DFT results

compound & space group & system & functional & M_tot per cell [μB] & largest on-site spin moment [μB] \\
\hline
hexagonal RbLuO2 & P6_3/mmc, no. 194 & neutral Lu monovacancy, 32-atom cell & DFT (r2SCAN) & 2.98 & 0.478 \\